DFT results

GGA-PBEsol run on tetragonal LaAg4Cd7 (I4_1/a, no. 88) finished: compression modulus = 80 GPa
r²SCAN run on YMg9 (Cmmm) finished: compression modulus = 40 GPa
r²SCAN run on cubic EuFe4P12 (Im-3, no. 204) finished: compression modulus = 157 GPa
r²SCAN run on cubic TiP2O7 (Pa-3, no. 205) finished: compression modulus = 135 GPa
r²SCAN run on hexagonal RbBaSnNbO6 (P6_3mc, no. 186) finished: compression modulus = 110 GPa
r2SCAN+rVV10 run on monoclinic TlOsOBr4 (C2/m, no. 12) finished: compression modulus = 38 GPa
r²SCAN run on Zr2BS MAX phase finished: compression modulus = 148 GPa
r²SCAN run on Mg7Sn2Bi2 (R-3m) finished: compression modulus = 43 GPa